DFT results

Task: estimate the PBEsol result for HfSi2GeO8 in Immm.
Answer: calculated minimum direct energy gap 2.440 eV

Task: estimate the r²SCAN result for Zr3GeO8 in P-43m.
Answer: calculated minimum direct energy gap 4.561 eV

Task: estimate the GW (G0W0 from r²SCAN) result for SbSe2S3F in P1.
Answer: calculated minimum direct energy gap 1.813 eV

Task: estimate the DD-RSH-CAM result for orthorhombic BeSiN2 (-1.6% biaxial strain in the (001) plane).
Answer: calculated minimum direct energy gap 7.704 eV